| crystal | symmetry | functional | plasma energy [eV] | rms Fermi velocity ⟨v_F²⟩^(1/2) [×10⁵ m/s] | bulk resistivity × electron mean free path [×10⁻¹⁶ Ω m²] | ωp,min [eV] | largest principal plasma frequency [eV] | ρλ product along the best axis [×10⁻¹⁶ Ω m²] |
|---|---|---|---|---|---|---|---|---|
| Ag3ReBr2Cl6 | C2/m, no. 12 | r2SCAN+rVV10 | 1.32 | 2.23 | 69.0 | 0.64 | 1.79 | 41.9 |
| Li2Ca3N6 | Pmma | r2SCAN meta-GGA | 2.07 | 2.81 | 36.8 | 1.22 | 3.14 | 17.1 |